Computed values

[r²SCAN+rVV10] PuAc3K4Te8 (R-3m): avg. Bader vol. (K) = 22.8 Å3, avg. Bader vol. (Ac) = 27.6 Å3, avg. Bader vol. (Pu) = 24.3 Å3, avg. Bader vol. (Te) = 54.7 Å3
[r²SCAN+rVV10] VNiTe2 (Pmna): avg. Bader vol. (Ni) = 12.6 Å3, avg. Bader vol. (V) = 11.2 Å3, avg. Bader vol. (Te) = 31.8 Å3